Computed values

At the r2SCAN level, Cu6SbSn (P-6m2) shows an enthalpy of formation of 0.06 eV atom⁻¹.